Within r2SCAN+D3(BJ), ZrP2O6Cl2 [P-3m1] is found to have a cell volume per atom of 15.8 Å3/atom.